PBEsol predicts that anti-CdCl2-type Y₂C has a lowest optical phonon at the zone centre (negative if imaginary) of 134.9 cm⁻¹.

r²SCAN predicts that BaHfAu2Ga2 (space group P-6m2) has a resistivity from phonons at 300 K (in the basal plane) of 43.99 μΩ cm, a resistivity from phonons at 300 K (along c) of 145.7 μΩ cm, an electron-phonon coupling constant λ of 0.385 and an electrons' mean free path at 300 K of 5.154 nm.